We ran learned potential, on a structure that it relaxed and DFT didn't on Co2CuTe (0001) [P-3m1] (slab: large) and found that its ΔE_H* (MLFF energy and relaxation, not DFT-relaxed) is 1.36 eV, its ML-potential ΔE_ads(CO) on the ML-relaxed, not DFT-relaxed, structure is -0.09 eV and its MLIP adsorption energy of H relative to that of CO (MLIP-relaxed structure, no DFT relaxation) is 1.46 eV.
We ran r2SCAN on SrYScO4 [Pnma] and found that its crystal density is 5.03 g cm⁻³, its signed distance to the hull of all other phases (positive above) is 9 meV atom⁻¹ and its energy of cohesion is 6.67 eV per atom.
When HfRu8Si7 [Pm-3m] is calculated with r2SCAN, the magnetic moment is 0.00 μB/atom.
When BeSi2B2 (10-10) [P63mc] is calculated with r2SCAN, the WF is 4.67 eV.